DFT results

TaB2 [P6/mmm], F migration by the interstitial mechanism; r²SCAN (remark: not checked against measurements; the real crystal is probably full of vacancies, unlike this ideal one); migration barrier for diffusion within the (001) plane (without zero-point energy) 0.35 eV; migration barrier for diffusion within the (001) plane (with zero-point energy) 0.34 eV
O-substituted two-Si-backed N dangling bond in the interface region of Si3N4 on Si(001), a-Si3N4 side of interface 1, d = 0.4 Å; HISS (remark: one site in one model; shallow levels aren't counted); stable charge across the gap of Si 0.00 e
polar orthorhombic (Pca21) Hf0.5Zr0.5O2 with Zn on 6.25% of the cation sites and W on 6.25% of the cation sites, zero stress, one Hf14Zr14Zn2W2O64 special quasirandom structure (SQS); HSE06; mean static permittivity (at fixed strain) 24.7; static permittivity along the long axis a (at fixed strain) 20.7; static permittivity along b (at fixed strain) 27.2; static permittivity along the polar axis c (at fixed strain) 26.2
a-InGaZnO4 at a low density of 5.53 g/cm³, random O atom, without defects; r2SCAN with half a core hole (remark: such values missed their lab check; a learned potential made the glass); centroid of the O K-edge absorption (over 528 to 548 eV, with 1 eV broadening, calibrated to ZnO's measured peak, mean over the 4 sites where it's bonded to 4 In) 538.51 eV; centroid of the O K-edge absorption (over 528 to 548 eV, with 1 eV broadening, calibrated to ZnO's measured peak, mean over the 6 sites where it's bonded to 1 In and 2 Ga) 539.13 eV; centroid of the O K-edge absorption (over 528 to 548 eV, with 1 eV broadening, calibrated to ZnO's measured peak, mean over the 10 sites where it's bonded to 1 In, 1 Ga and 1 Zn) 538.85 eV; centroid of the O K-edge absorption (over 528 to 548 eV, with 1 eV broadening, calibrated to ZnO's measured peak, mean over the 4 sites where it's bonded to 1 In, 1 Ga and 2 Zn) 539.00 eV
sulfur outdiffusion at the rhodium (100) surface, 1.7 S·nm⁻², most stable 2.15–4.3 Å subsurface site → most stable surface site; RPBE on rescaled rev-vdW-DF2 geometries (remark: not checked against measurements; the saddle leads to a state with a displaced host atom); overall barrier (without zero-point energy) 0.31 eV
dissociation of adsorbed CH3C(CH2)(CH3)NH2 into adsorbed CH3C(CH)(CH3)NH2 and H on W(110); rev-vdW-DF2 (remark: this method missed its lab check); activation barrier from the adsorbed reactant 0.48 eV
tantalum monoarsenide (TaAs) [I41md, No. 109], self-supporting film (orientation (001), thickness 0.59 nm), thickness: 4 atomic layers, termination: asymmetric (Ta on top), adsorbate: H (ordered, top side only), coverage: 8.4 atoms/nm²; PBEsol on rescaled r2SCAN geometries (remark: not checked against measurements); adsorption energy per H atom (against ½ H2, negative if bound, without zero-point energy) -1.14 eV
α-Al2O3(0001) (hydroxylated, bridging OH: 15.3 nm⁻²), band of the skeletal bend at CH bonded to two C and Ru (mixed with the antisymmetric Ru-C stretch of CH bonded to two C and Ru; one mode per cell) at the reacting site after the step O-H* + Ru(EtCp)2 → O-Ru(EtCp)* + EtCpH, 1.4 nm² supercell; r2SCAN+rVV10 (remark: not checked against measurements; the product may have lower forms); infrared intensity (per cell, field normal to the surface) 3.2 km/mol
Sb substituting for Nb in amorphous Ni60Nb40, averaged over the different sites; r²SCAN (remark: not checked against measurements; a learned potential made the glass; only 2 sites gave a value); substitution energy (against bulk Sb and bulk Nb) -0.02 eV
Zn-on-Hf substitutional defect near the amorphous HfO2/amorphous In3GaZn2O8 heterointerface, z = 2.0 Å into a-HfO2 (z = 0 at interface 1), bonding neighbors: 8 O; TASK (remark: one site in one model; includes a wider rearrangement of the stack; involves a charge at which the stack's own anions bond to each other; not converged with the cell's size; the same calculation in HSE06 missed its lab check); effective correlation energy U (charge +1) -0.45 eV; effective correlation energy U (charge 0) 0.61 eV; effective correlation energy U (charge -1) -0.19 eV
monoclinic HfO2 [P21/c], Ti on Hf's site next to interstitial N, charge 0, spin 1/2, about C1 symmetry, nucleus: O with 1 Ti at 2.04 Å and 2 Hf at 2.04 Å, 2.61 Å from the atom with the most spin; HSE06 (remark: this charge is never the stable one); principal ¹⁷O hyperfine value (smallest in size) -3.45 MHz; principal ¹⁷O hyperfine value (middle in size) -3.68 MHz; principal ¹⁷O hyperfine value (largest in size) -15.3 MHz; core-polarization part of the isotropic ¹⁷O hyperfine coupling 3.03 MHz
a-InGaZnO (In:Ga:Zn = 1:1:4), O atom (bonded to 1 In, 2 Ga and 1 Zn; 2.59 Å from the defect) at interstitial H (charge -1; as H on metal; nearest metals Zn at 1.6 Å, Ga at 2.2 Å, Ga at 2.6 Å, Ga at 3.0 Å and Zn at 3.1 Å); r²SCAN (remark: such values missed their lab check; a learned potential made the glass; usually not the lowest form at this charge; includes a lasting rearrangement of the glass; the sign means little, as η is near 1); quadrupole coupling C_Q of ¹⁷O 2.20 MHz; field-gradient asymmetry η 0.93
gallium monophosphide (GaP), Ti_Ga defect, charge 0, spin 1/2, about D2 symmetry, nucleus: P with 4 Ga at 2.36 Å, 5.96 Å from the atom with the most spin, mean of 4 alike; HSE06 (remark: the isotropic part lacks core polarization); isotropic ³¹P hyperfine coupling a -2.15 MHz; axial ³¹P hyperfine coupling b (A∥ = a + 2b) -0.48 MHz
F atom transfer from adsorbed SiF3CH3 to the Si-terminated Mo5Si3(110) surface, leaving SiF2CH3*; harmonic transition-state theory on rev-vdW-DF2 (remark: this method missed its lab check on barriers); log10 of the forward rate constant in s⁻¹ (200 °C) 1.4; log10 of the forward rate constant in s⁻¹ (300 °C) 3.1; log10 of the forward rate constant in s⁻¹ (400 °C) 4.4; log10 of the backward rate constant in s⁻¹ (300 °C, per site at unit coverages) 2.6; log10 of the reaction probability per collision from the gas (300 °C) -9.9
bare Al(111), ordered monolayer of the alkyne C6H10 (R-C≡CH → RCC* + ½ H2, R = butyl), 4.15 molecules per nm², 2 per cell; rev-vdW-DF2 (remark: not checked against measurements; a thicker slab binds a little more weakly); reaction energy per molecule (from the uncoated surface and the gas, negative if favourable) -0.81 eV; reaction energy per area (from the uncoated surface and the gas, negative if favourable) -3.4 eV/nm²
ZrSi2 [Cmcm], free-standing 0.48 nm thick (110) film, 8 atomic layers, both faces Si-terminated and cut 0.37 Å above the next Si layer, 300 K, current along [001]; RPBE on rescaled r2SCAN geometries (remark: not checked against measurements; partly reconstructed from the ideal cut); ballistic conductance per width (Fermi level shifted by -0.2 eV) 2.82 G₀/nm; ballistic conductance per width (Fermi level shifted by -0.1 eV) 3.17 G₀/nm; ballistic conductance per width (Fermi level shifted by +0.1 eV) 3.29 G₀/nm; ballistic conductance per width (Fermi level shifted by +0.2 eV) 3.31 G₀/nm
MoBr* → Mo* + Br* bond scission on Si-terminated Mo3Si (110) pre-covered with 14.8 Si nm⁻², 1.35 nm² surface supercell; r2SCAN+rVV10//rev-vdW-DF2 (remark: the same calculation in rev-vdW-DF2 missed its lab check on clean surfaces' barriers; the surface itself rearranges; the layer has a lower arrangement that the search missed; the layer rearranges into a higher form than its reference, and a lower one may exist; the top lies below the separated reactants or products); activation barrier from the adsorbed reactant 0.75 eV; reverse activation barrier from the separately adsorbed products -0.17 eV
initially bare 4H-SiC(11-20), after adsorbing 7.5 HBr per nm², 1.07 nm² cell; r2SCAN+rVV10 (remark: from a provisional projection); mean ICOHP of the intact back bonds to C before the modification (surface Si bonded to 1 Br of the added atoms) -8.54 eV; mean ICOHP of the intact back bonds to C after the modification (surface Si bonded to 1 Br of the added atoms) -7.21 eV
Cl on O's site in amorphous Ga-Zn oxide (Ga:Zn = 1:5), at an O site originally bonded to Zn at 1.82 Å, Zn at 2.05 Å, Zn at 2.12 Å, Zn at 2.18 Å; HSE06 (relaxed in HSE06) (remark: a learned potential made the glass; not checked against measurements; one site in one model; one of its charges may have a lower form; includes a lasting rearrangement of the glass; in a larger cell the conduction band may take its electrons); transition level below conduction band (+1/-1) -0.66 eV
aluminium arsenide (AlAs), H_i defect, spin state with total moment 1 μB for defect charge 0 and 0 μB for defect charge -1; r²SCAN (remark: one charge is never the lowest (negative U); such energies were too low in their lab check); vertical emission energy if radiative (electron capture at charge 0) 0.66 eV; vertical photoionization energy (hole release from charge 0) 1.15 eV
amorphous Ga-Zn oxide (Ga:Zn = 1:1), 10 O atoms (those within 4 Å of the defect) at interstitial H (charge -1; as H on metal; nearest metals Zn at 1.6 Å, Zn at 1.6 Å, Ga at 2.7 Å, Ga at 3.0 Å and Ga at 3.4 Å); r²SCAN (remark: not checked against measurements; a learned potential made the glass; usually not the lowest form at this charge; includes a lasting rearrangement of the glass; without the cell's charged background, about 0.2 eV higher per unit of positive charge); mean initial-state O 1s binding-energy shift (relative to the same atoms without the defect) 0.05 eV
chd adsorbed on Ru(0001) precovered with 1.3 dmbd per nm², 1.59 nm² cell, chd: 1,3-cyclohexadiene, dmbd: 2,3-dimethylbutadiene; rev-vdW-DF2; shortest bond from adsorbate C to surface Ru 2.16 Å; shortest bond from adsorbate H to surface Ru 1.92 Å; longest C-C bond length within the adsorbate 1.53 Å; C-H bond length within the adsorbate 1.15 Å
Si(100)-(2×1), with one Br on each dimer atom, one impact of a neutral 75 eV Ar atom, incident along the normal, aimed at a point 0.1 Å from the highest Si atom, on a line that passes 0.77 Å from Br 2.1 Å above the top and 0.10 Å from Si at the top, slab at 0 K, depths below the host's highest atom, negative above it; r2SCAN molecular dynamics (remark: the total energy wasn't well conserved; one trajectory, not a mean); kinetic energy of the slab (at 335.4 fs) 15.95 eV; kinetic energy of the slab (at 671.4 fs) 8.57 eV
reaction of Si(CH3)4 with CH3SH to form Si(CH3)3(SCH3) and CH4 in the gas phase; ωB97M-V//ωB97X-D3(BJ); Eckart tunneling factor at the highest transition state (100 °C) 1.7; Eckart tunneling factor at the highest transition state (200 °C) 1.4; Eckart tunneling factor at the highest transition state (300 °C) 1.2; Eckart tunneling factor at the highest transition state (400 °C) 1.2
one Br atom on free-standing monolayer h-BN with a Stone-Wales defect, the relaxed defect's two sides differ, and one is called the upper, where it lands from below; HSE06-D3(BJ) on r2SCAN+rVV10 geometries (remark: bonds of the sheet break open; new bonds form within the sheet; the atom heals the defect); net spin moment 1 μB; theoretical gap between the filled and empty levels at Γ (in a periodic sheet of 72 atoms) 1.68 eV
gas-phase dissociative ionization e⁻ + SbMe2(NEt2) → SbMe2⁺ + NEt2 + 2 e⁻; PBE0-D3(BJ)//ωB97X-D3(BJ) (remark: not checked against measurements); thermochemical threshold energy at 0 K 9.59 eV
one additional N atom incorporated in an amorphous Mo2C matrix, one cell, most favorable site, Mo–2.06/2.10/2.11/2.13/2.13/2.24 Å, ZPE neglected; PBEsol on rescaled r2SCAN geometries (remark: not checked against measurements; a cell of the glass isn't fully settled; a learned potential made the glass); solution energy at the most stable site (per atom, from N2 gas) -1.67 eV
subsurface interstitial O under the N-terminated ε-TaN(10-11) surface, 1.2 O atoms/nm², most stable site up to 2.15 Å deep; RPBE on rescaled rev-vdW-DF2 geometries (remark: the same calculation in rev-vdW-DF2 missed its lab check on pure metals; metastable, as a structure with a displaced host atom lies lower); absorption energy (O taken from gaseous H2O minus H2, negative if exothermic) 0.78 eV; energy relative to O on the surface 2.75 eV
amorphous ternary oxide containing gallium and zinc in a mole ratio of 1 to 2, Zn atom (bonded to 4 O; to 5 O without the defect; 2.70 Å from the defect) at interstitial H (charge -1; as H on metal; nearest metals Zn at 1.7 Å, Zn at 1.8 Å, Zn at 2.7 Å, Zn at 3.0 Å and Zn at 3.3 Å); r²SCAN (remark: such values missed their lab check; a learned potential made the glass; usually not the lowest form at this charge; includes a lasting rearrangement of the glass); quadrupole coupling C_Q of ⁶⁷Zn 30.5 MHz; field-gradient asymmetry η 0.89
a-InGaZnO (In:Ga:Zn = 2:1:2), In atom (bonded to 5 O; to 6 O without the defect; 2.48 Å from the defect) at an O vacancy (charge +2; the missing O was bonded to 3 In; nearest metals In at 2.3 Å, In at 2.4 Å, In at 2.5 Å, Zn at 3.2 Å and In at 3.4 Å); r²SCAN (remark: not checked against measurements; a learned potential made the glass; includes a lasting rearrangement of the glass; without the cell's charged background, about 0.2 eV higher per unit of positive charge; with the core hole its sign may differ); initial-state In 1s binding-energy shift (relative to its element's mean in the defect-free film) -0.05 eV; initial-state In 1s binding-energy shift (relative to the same atom without the defect) 0.49 eV
formation of Ti(N(CH3)2)(CH3)Cl2 and SiH3Cl from Ti(CH3)Cl3 and SiH3N(CH3)2 by gas-phase ligand exchange; ωB97X-D3(BJ); reaction entropy at 298 K and 1 bar 0.3 J/(mol K); zero-point contribution to the reaction enthalpy -0.9 kJ/mol
N replacing O near the interface between an Al2O3 overlayer and Al0.25Ga0.75N(0001), Ga-face (0001) Al0.25Ga0.75N against a-Al2O3, interface 1, 1.0 Å into the amorphous side, local environment 2 Al + 1 Ga; HISS (remark: one site in one model; a metastable level in HSE06; includes a wider rearrangement of the stack; not converged with the cell's size; the same calculation in HSE06 missed its lab check); transition level above valence band of Al0.25Ga0.75N (+2/+1) 2.01 eV